Within DFT (LDA), B2 FeCo (#221) is found to have an electronic density of states near the Fermi level (within about 0.2 eV) of 0.827 states/eV per atom, a mean Fermi speed of 3.466 10⁵ m/s, a spin polarization P close to the Fermi level of -61.26 % and a highest spin magnetic moment among all atomic sites of 2.712 μB. Experimentally, it has an ordered moment of 2.9 μB (for Fe).
trigonal SiC (#156) was studied in r²SCAN+rVV10, where its electronic density of states near the Fermi level (within about 0.2 eV) equals 0.157 states/eV per atom.